Computed values

According to r2SCAN+rVV10, orthorhombic ordered Sr0.5Ca0.5AuAs in Pmma, #51 has a density of 8.01 g/cm³, an energy above competing phases of 10 meV/atom, a cohesive energy of 3.99 eV/atom and a states at Fermi level of 0.03 per eV per atom.

According to HSE06, monoclinic CaBe5P4 in P21/c, #14 has a calculated band gap of 1.24 eV.

At the r2SCAN level, SnGe7 in P-43m shows an energy of formation of 0.04 eV/atom.

According to r2SCAN, monoclinic Y5C in C2/m, #12 has a density of 4.36 g/cm³, an energy above competing phases of 30 meV/atom, a cohesive energy of 4.88 eV/atom and a states at Fermi level of 0.68 per eV per atom.

According to r2SCAN, monoclinic Th2Tc3Co in C2/m, #12 has a volume of 18.8 Å³/atom.

According to r2SCAN, CsAs2Cl7 in Pnma has a density of 2.72 g/cm³ and a cohesive energy of 2.68 eV/atom.

According to r2SCAN, orthorhombic HfTa2Sn3 in Fmmm, #69 has a volume of 21.1 Å³/atom.

At the r2SCAN level, orthorhombic KBaBi2MnFe3O10 in Imm2, #44 shows a volume of 13.2 Å³/atom.

At the r2SCAN level, tetragonal Ti7Mn8Sn5 in P4/m, #83 shows a largest atomic moment of 3.71 μB, a magnetisation of 0.66 T and a size of the spin polarisation at Fermi level of 43 %.

According to r2SCAN+rVV10, monoclinic GeAs has an energy of formation of -0.06 eV/atom.

According to r2SCAN, Mg8GeSi3O16 in Cm has a density of 3.69 g/cm³, an energy above competing phases of 32 meV/atom and a cohesive energy of 5.67 eV/atom.

At the r2SCAN+rVV10 level, tetragonal Cs10Sn4Te3 in I-42m, #121 shows a shear modulus of 4 GPa and a Young's modulus of 11 GPa.